{"compound": "3C-silicon carbide", "space_group": "F-43m, #216", "system": "tantalum on the carbon site, 1E20 defects/cm3 of charge +1, Ta relaxes away from the ideal site, phonon scattering by carriers not included", "method": "PBEsol (partly with r²SCAN force constants) + T-matrix and Boltzmann transport", "remark": "the same calculation in r2SCAN missed its lab check on dopants that give free carriers; the defect's scattering is probably a little low; may not be converged in the phonon mesh; from a small supercell, whose images affect the defect strongly", "phononic thermal conductivity kph at 200 K [W/(m K)]": 142, "phononic thermal conductivity kph at 400 K [W/(m K)]": 101, "phononic thermal conductivity kph at 600 K [W/(m K)]": 80.4}